With HISS, we obtain for B2 NiMn [Pm-3m, cubic] a density of states within about 0.4 eV of the Fermi level of 0.116 states/eV per atom, a spin polarisation near the Fermi level of 99.46 % and a largest spin moment on one atom of 4.142 μB.
With DFT-HSE06, we obtain for a neutral Mg-on-Sn antisite in MgLaSn [P63/mmc] (36-atom cell) a density of states within about 0.4 eV of the Fermi level of 0.444 states/eV per atom.
Calculations on a neutral N interstitial in Ba3CaIr2O9 [P-3m1] (30-atom cell) with r²SCAN+rVV10 yield a density of states within about 0.4 eV of the Fermi level of 0.244 states/eV per atom, a spin polarisation near the Fermi level of -56.22 %, a net spin moment of the cell of 6.997 μB and a largest spin moment on one atom of 1.054 μB.
With rev-vdW-DF2, we obtain for monoclinic PdTa2S4TeSe [Cm, monoclinic] a density of states within about 0.4 eV of the Fermi level of 0.172 states/eV per atom and an energy of mixing from PdTa2S4Se2 and PdTa2S4Te2 in the C2/m structure of 0.407 meV/atom.
Calculations on cubic WZn6 [Fm-3m, cubic] with DFT-HSE06 (remark: doubtful) yield a density of states within about 0.4 eV of the Fermi level of 0.413 states/eV per atom.
With DFT-r2SCAN, we obtain for Ga substituting for Fe in Zr3FeN [Cmcm] (1 in 6) a density of states within about 0.4 eV of the Fermi level of 0.652 states/eV per atom.
Calculations on MnFe3Ni8 [Fmmm] with DFT-r2SCAN yield a density of states within about 0.4 eV of the Fermi level of 0.660 states/eV per atom, a spin polarisation near the Fermi level of -56.80 % and a largest spin moment on one atom of 3.623 μB.
With DFT-PBEsol, we obtain for orthorhombic Pd2Pt6Si [Immm, orthorhombic] a density of states within about 0.4 eV of the Fermi level of 0.955 states/eV per atom.
With DFT-PBEsol, we obtain for a 2D form of niobium(IV) telluride (NbTe2) a density of states within about 0.4 eV of the Fermi level of 0.880 states/eV per atom.
With DFT-PBEsol, we obtain for Fe_Cu (next to 10 Cu and 2 In) in cubic Cu7In [Fm-3m, cubic] (1/28 substitution) a density of states within about 0.4 eV of the Fermi level of 0.335 states/eV per atom, a spin polarisation near the Fermi level of -15.99 % and a largest spin moment on one atom of 2.521 μB.
With DFT-HSE06, we obtain for a neutral O interstitial in Gd2Ir2O7 [Fd-3m] (44-atom cell) (remark: doubtful: the cells may be in different spin or electronic states, so their differences needn't come from the stated change) a density of states within about 0.4 eV of the Fermi level of 0.047 states/eV per atom, a spin polarisation near the Fermi level of -60.00 % and a net spin moment of the cell of 60 μB.
Calculations on a neutral Te vacancy (7-fold site) in Sc7Ge2Te2 [Imm2] (33-atom cell) with DFT-HSE06 yield a density of states within about 0.4 eV of the Fermi level of 0.642 states/eV per atom.
With optB86b-vdW, we obtain for Vac_Te^0 in monoclinic ordered PtSe1.5Te0.5 [P2/m, monoclinic] (24-atom host supercell) a density of states within about 0.4 eV of the Fermi level of 0.340 states/eV per atom.
With DFT-r2SCAN, we obtain for Ge_Al in tetragonal NbPd2Al [P4/mmm, tetragonal] (1/8 substitution) (remark: doubtful: the average over energy may be far from the value at the Fermi level itself, and can even change the other way) a density of states within about 0.4 eV of the Fermi level of 0.596 states/eV per atom.
Calculations on Vac_Ti^0 (site 3 of 3) in trigonal Cr2Ti3NbN6 [P3m1, trigonal] (48-atom host supercell) with DFT-r2SCAN yield a density of states within about 0.4 eV of the Fermi level of 0.297 states/eV per atom, a spin polarisation near the Fermi level of -12.02 %, a net spin moment of the cell of 20.69 μB and a largest spin moment on one atom of 2.498 μB.
Calculations on Fe_Ni in trigonal NiCuAl3 [P3m1, trigonal] (with 16.7% iron) with DFT-PBEsol yield a density of states within about 0.4 eV of the Fermi level of 0.234 states/eV per atom.
Calculations on a neutral Np vacancy in NpH3 [P-3m1] (48-atom cell) with DFT-r2SCAN yield a density of states within about 0.4 eV of the Fermi level of 0.313 states/eV per atom, a spin polarisation near the Fermi level of -6.85 %, a net spin moment of the cell of 2.642 μB and a largest spin moment on one atom of 3.640 μB.
Calculations on tetragonal uranium oxide telluride (UOTe) [P4/nmm, tetragonal] with PBEsol+U (remark: doubtful) yield a density of states within about 0.4 eV of the Fermi level of 0.138 states/eV per atom and a spin polarisation near the Fermi level of 34.76 %.
With SOGGA, we obtain for H_i^0 in monoclinic Pd8AgZn2 [C2/m, monoclinic] (33-atom host supercell) a density of states within about 0.4 eV of the Fermi level of 0.793 states/eV per atom.
With vdW-DF2, we obtain for a neutral Mo-on-Al antisite (next to 10 Mo and 2 Nb) in Nb3Mo9Al4 [P-4m2] (32-atom cell) a density of states within about 0.4 eV of the Fermi level of 0.566 states/eV per atom.
Calculations on Pd_Cu (site 3 of 3) in triclinic Cu2C3S3 [P-1, triclinic] (1/8 substitution) with HSE12s (remark: doubtful: it relaxed to a cell whose proportions differ from the given one's by over 8%) yield a density of states within about 0.4 eV of the Fermi level of 0.168 states/eV per atom.
Calculations on CePdAl3 [I4mm] with DFT-PBEsol (remark: doubtful: the average over energy may be far from the value at the Fermi level itself, and can even change the other way) yield a density of states within about 0.4 eV of the Fermi level of 2.548 states/eV per atom.
With AM05, we obtain for NiTeO [P4/nmm] a density of states within about 0.4 eV of the Fermi level of 0.723 states/eV per atom.
With DFT-HSE06, we obtain for Ti_Nb in hexagonal NbNiB [P-62m, hexagonal] (1/9 substitution) (remark: doubtful: the average over energy may be far from the value at the Fermi level itself, and can even change the other way) a density of states within about 0.4 eV of the Fermi level of 0.387 states/eV per atom.
Calculations on WMo4Si3 [I4/mcm] with DFT-HSE06 yield a density of states within about 0.4 eV of the Fermi level of 0.484 states/eV per atom.
Calculations on C substituting for B in HfB12 [Fm-3m] (8.33% C) with MS-B86bl yield a density of states within about 0.4 eV of the Fermi level of 0.113 states/eV per atom.
With DFT-r2SCAN, we obtain for Vac_Ru^0 (14-fold site) in orthorhombic Ru6GeSi5 [Pmmm, orthorhombic] (24-atom host supercell) a density of states within about 0.4 eV of the Fermi level of 0.261 states/eV per atom.
With LAK, we obtain for YbPd4Pt [Cmmm] a density of states within about 0.4 eV of the Fermi level of 0.728 states/eV per atom.
With HISS, we obtain for Sb_Pt^0 (next to 11 Pt and 1 Sb) in tetragonal Pt8Sb [I4/mmm, tetragonal] (27-atom host supercell) a density of states within about 0.4 eV of the Fermi level of 0.566 states/eV per atom.
With DFT-r2SCAN, we obtain for Fe_Ni in tetragonal ZrNi2Si2 [I4/mmm, tetragonal] (1/10 substitution) a density of states within about 0.4 eV of the Fermi level of 0.565 states/eV per atom.
Calculations on tetragonal ZrIr2In [I4/mmm, tetragonal] with DFT-HSE06 yield a density of states within about 0.4 eV of the Fermi level of 0.185 states/eV per atom.
Calculations on Ni_Cu^0 (next to 12 Cu and 1 Ni) in tetragonal NiAg2Cu4 [I4mm, tetragonal] (35-atom host supercell) with r²SCAN+rVV10 yield a density of states within about 0.4 eV of the Fermi level of 0.464 states/eV per atom.